Calculated properties

## (101) surface of α-cristobalite SiO₂ with 4.9 chlorine atoms per square nanometer, etch step (*O)3SiCl + HCl(g) → (*O)2SiCl2 + *OH (HCl breaking the Si-O back bond), lateral cell size: 1.63 nm²
HSE06-D3(BJ)//r2SCAN+rVV10 with a CCSD(T) cluster correction results
remark: r2SCAN+rVV10 missed its lab check on barriers
activation energy Ea with respect to the adsorbed reactant state: 1.82 eV
relative TS energy (separated reactants = 0): 1.65 eV
ΔE‡_rev: 0.70 eV
effective barrier (largest energy rise from an earlier to a later state along the pathway): 1.82 eV